First-principles data

Calculations on CsRb2ScP2O8 (#164) with hybrid DFT (HSE06) (remark: without LO-TO splitting) yield a highest Γ-point phonon frequency of 1145 cm^-1.
With HISS, we obtain for IrNiPb4 (#123) (remark: without LO-TO splitting) a highest Γ-point phonon frequency of 131 cm^-1.